Calculated properties

ordered Ta0.5Nb0.5CoAg2 [P-4m2, no. 115] by AM05 → volume 15 Å³ per atom
ordered TlO3Br0.5Cl0.5 [R3m, no. 160] by MACE-MPA-0 (machine-learned potential) → volume 20 Å³ per atom
Cd2MgCaBa2N2As2 [Cm, no. 8] by DFT-r2SCAN → volume 22 Å³ per atom
AcMnTeO6 [P-31c] by BEEF-vdW → volume 15 Å³ per atom